At the GGA-PBEsol level, the band of the Si-O stretch of OH bonded to Si (mixed with the bend of OH bonded to Si; motion of the slab's own bonds; the highest in wavenumber of 3 such; one mode per cell) at the reacting site after the step (O)2Hf(NEtMe)2* + H2O → (O)2Hf(NEtMe)(OH)* + HNEtMe (earlier: Hf(NEtMe)4 binds at O-H and loses NEtMe as HNEtMe, then the grafted group loses NEtMe as HNEtMe to another O-H) on amorphous SiO<sub>2</sub> surface carrying 4.1 × 10¹⁴ OH/cm² (cell area 1.5 nm²) (remark: not checked against measurements; one small patch, and a learned potential made the glass; the product may have lower forms) shows a surface-normal component of the infrared intensity per cell of 0.5 km/mol.